Computed values

[PET-OMAD-S (machine-learned potential)] Sc2ZrN2 in R-3m (remark: doubtful: it includes the strain energy of another functional's geometry): heat of formation = -1.70 eV/atom